Within r²SCAN+rVV10 on rescaled rev-vdW-DF2 geometries, outward diffusion of P at the TiN(100) surface (1.4 P atoms/nm², from its most stable site 2.15 to 4.3 Å deep to that on the surface) (remark: not checked against measurements; metastable, as a structure with a displaced host atom lies over 1 eV lower; the saddle leads to a state with a displaced host atom; not the effective barrier, as the route passes a lower minimum that would trap the atom) is found to have an energy of the saddle point relative to the starting site (without zero-point energy) of 0.48 eV.